Computed values

r2SCAN gives Ti4VIr3 (space group Pmmm, no. 47) a mean imaginary part of the interband dielectric function from 800 to 2500 nm of 44.
r2SCAN gives Sc3RuIn3Si2 (space group P-62m, no. 189) a mean imaginary part of the interband dielectric function from 800 to 2500 nm of 21.
r2SCAN predicts that YRuGe (space group Pnma, no. 62) has a mean imaginary part of the interband dielectric function from 800 to 2500 nm of 27.
r2SCAN predicts that Sm2Pt6P3 (space group I4_1/amd, no. 141) has a mean imaginary part of the interband dielectric function from 800 to 2500 nm of 27.
r2SCAN gives CoIn3 (space group P4_2/mnm, no. 136) a mean imaginary part of the interband dielectric function from 800 to 2500 nm of 22.
r2SCAN predicts that Sc2RhAs2 (space group P6_3/mmc, no. 194) has a mean imaginary part of the interband dielectric function from 800 to 2500 nm of 14.
r2SCAN gives Ta4Ru5Sn (space group P4/mmm, no. 123) a mean imaginary part of the interband dielectric function from 800 to 2500 nm of 31.
r²SCAN+rVV10 predicts that CaAg3Te3 (space group R-3, no. 148) has a mean imaginary part of the interband dielectric function from 800 to 2500 nm of 7.9.
r2SCAN gives Nb4BBi2 (space group I4/m, no. 87) a mean imaginary part of the interband dielectric function from 800 to 2500 nm of 34.
r2SCAN predicts that Pd6SnBi2 (space group I4mm, no. 107) has a mean imaginary part of the interband dielectric function from 800 to 2500 nm of 56.
r2SCAN predicts that Ti3Ni5 (space group Ibam) has a mean imaginary part of the interband dielectric function from 800 to 2500 nm of 34.
r2SCAN predicts that LaYNi2Si4 (space group Amm2, no. 38) has a mean imaginary part of the interband dielectric function from 800 to 2500 nm of 21.
r²SCAN+rVV10 predicts that Sr2Ag3AuSb4 (space group P-4m2, no. 115) has a mean imaginary part of the interband dielectric function from 800 to 2500 nm of 13.
r2SCAN gives Ca2MgCu4Ge3 (space group P-4m2) a mean imaginary part of the interband dielectric function from 800 to 2500 nm of 27.
r2SCAN gives WPd4Pt (space group P2/m, no. 10) a mean imaginary part of the interband dielectric function from 800 to 2500 nm of 65.
r2SCAN predicts that Sr2Au12Zn5 (space group R-3m, no. 166) has a mean imaginary part of the interband dielectric function from 800 to 2500 nm of 52.
r2SCAN predicts that ScMn3C2 (space group Amm2, no. 38) has a mean imaginary part of the interband dielectric function from 800 to 2500 nm of 23.
r2SCAN predicts that VRh2Ir (space group Ama2) has a mean imaginary part of the interband dielectric function from 800 to 2500 nm of 48.
r2SCAN predicts that Zr6NbIn5 (space group Cmmm, no. 65) has a mean imaginary part of the interband dielectric function from 800 to 2500 nm of 37.
r2SCAN gives ScZrPd3 (space group C2/m, no. 12) a mean imaginary part of the interband dielectric function from 800 to 2500 nm of 32.
r2SCAN gives ordered Pd3Sn0.75Si0.25 (space group P4/mmm, no. 123) a mean imaginary part of the interband dielectric function from 800 to 2500 nm of 50.
r2SCAN gives HfRuB4 (space group Cmmm, no. 65) a mean imaginary part of the interband dielectric function from 800 to 2500 nm of 27.
r2SCAN predicts that Ni4Pt3 (space group Immm) has a mean imaginary part of the interband dielectric function from 800 to 2500 nm of 48.
r2SCAN gives La2ScSi2 (space group P4/mbm, no. 127) a mean imaginary part of the interband dielectric function from 800 to 2500 nm of 24.